Simulation summary

## Ni$_3$Cu$_2$Al$_5$ in Cmmm, no. 65
PBEsol results
bulk elastic modulus: 155 GPa

## Ir4Pt5 in I4/mmm
PBEsol results
bulk elastic modulus: 323 GPa

## Ti$_5$Rh$_3$ in P6$_3$/mcm, no. 193, Zr-on-Ti substitution (Zr$_{\mathrm{Ti}}$) (8-fold site), sublattice concentration 1/20
SCAN results
remark: doubtful: it includes the strain energy of another functional's geometry
substitution energy E$_{sub}$: 0.56 eV

## Sc$_8$P$_4$Se$_3$S in Fmm2, no. 42
PET-OMAD-S (machine-learned potential) results
Hill shear modulus: 60.52 GPa
VRH Young's modulus: 147.2 GPa
highest zone-center phonon frequency of the computed cell: 371.1 cm⁻¹
mixing energy relative to Sc$_2$PSe and Sc$_2$PS in the Pmmn structure: 3.495 meV/atom
ν (Hill average): 0.217
longitudinal acoustic velocity (polycrystalline average): 6.304 km s⁻¹

## YRhBC in P4/nmm, no. 129, neutral C on the B site (C$_{\mathrm{B}}$), vs. pure elements, 32 atoms/cell
PET-OMAD-S (machine-learned potential) results
defect formation energy: 0.76 eV

## CaLaSi$_2$(001) surface in Cmcm, no. 63, d$_{slab}$ = 16.4 Å
BLYP results
average DOS within approximately ±0.2 eV of the Fermi level: 0.542 states/eV per atom

## CaScB$_4$(11$\bar{2}$0) surface in P6/mmm, no. 191, d$_{slab}$ = 6.3 Å
PBEsol results
work function Φ: 3.05 eV

## Mg$_2$AgGaS$_4$ in I$\bar{4}$2m, no. 121
PBEsol results
average volume per atom: 21.7 Å³ per atom